With DFT-HSE06, we obtain for Ge_Si–Zn_Si in diamond cubic silicon [#227] (charge -1, spin 1/2, about Cs symmetry, nucleus: Si with 4 Si at 2.35 to 2.36 Å, 5.97 Å from the atom with the most spin) (remark: sensitive to the k-mesh) a net spin within the atom's Voronoi cell of 0.024 electrons, a spin-up minus spin-down s occupation in the atom's PAW sphere of 0.001 electrons, a local p-channel spin population (PAW-sphere projection) of 0.010 electrons and a N_d↑ − N_d↓ in the atom's PAW sphere of 0.001 electrons.